Simulation summary

According to an optimally tuned hybrid with spin-orbit coupling, LaTaO4 (space group P2/c) has a computed band gap of 6.19 eV.

According to r²SCAN, Y5Sc2S8 (space group Immm) has a computed band gap of 0.00 eV.

In experiments on AlF3 (R-3c), the band gap is 11.0 eV (approximate value). According to r²SCAN, eta-AlF3 has a computed band gap of 9.10 eV.

According to PBEsol, Tm4GaTe3 (space group P2/c) (remark: 4f levels left out) has a computed band gap of 0.00 eV.

At the PBEsol level, Nb6O (space group Fddd) shows a computed band gap of 0.00 eV.

At the r²SCAN level, Pd8Ge (space group I4/mmm) shows a computed band gap of 0.00 eV.

At the HSE06 level, Lu2HfS5 (space group C2/m) shows a computed band gap of 2.58 eV.

According to r²SCAN, Ag21Cu3Si7BO32 (space group R3) has a computed band gap of 0.00 eV.

According to HSE06, SrMg2N2 (space group Pnma) has a computed band gap of 3.15 eV.

Measurements on Ti2O3 (R-3c) find a band gap of 0.1 eV. According to r²SCAN+U, Ti2O3 (space group Fddd) has a computed band gap of 0.46 eV.

According to HSE06, BiMg3Al5Te9 (space group P1) has a computed band gap of 2.61 eV.

At the HSE06 level, HgSn7S8 (space group Pmc2_1) shows a computed band gap of 1.33 eV.